First-principles data

crystal; case; method; remark; log10 of the net rate per site in s⁻¹, ignoring competing reactions (250 °C); log10 of the net rate per site in s⁻¹, ignoring competing reactions (400 °C); log10 of the net rate per site in s⁻¹, ignoring competing reactions (550 °C)
OH-terminated amorphous SiO2 (4.1 OH nm⁻²); "reaction O-H* + MoCl5 → O-MoCl4* + HCl at a full inhibitor layer of pinacolborane (bound by HBpin + H* → BC6H12O2* + H2; 2.8 per nm²), less one molecule per cell,, 1.45 nm² cell, gas at 10 Pa"; transition-state theory on r2SCAN+rVV10; "not checked against measurements; one patch of a glass that a learned potential made; the slab has a lower form; with estimated vibrations"; -3.2; -2.7; -2.3